the tetragonal Zr₃Si(100) surface [P4₂/n] (Zr termination above Si and Zr) was studied in r2SCAN, where its E_vac − E_F equals 3.5 eV.